Calculated properties

Calculations on the reaction O-H* + Mo(NtBu)2(NMe2)2 → O-Mo(NtBu)2(NMe2)* + HNMe2 (Mo(NtBu)2(NMe2)2 = bis(tert-butylimido)bis(dimethylamido)molybdenum) at a full inhibitor layer of acetic acid (bound by AcOH + OH* → C2H3O2* + H2O; 3.4 per nm²) on amorphous SiO$_{2}$ with 4.1 OH/nm² (1.45 nm² cell) with optB88-vdW//r2SCAN+rVV10 (remark: not checked against measurements; an unconfirmed saddle; one patch of a glass that a learned potential made; the slab has a lower form) yield a transition-state energy (relative to the separated reactants) of -0.48 eV and an activation barrier (from the adsorbed state) of 0.70 eV.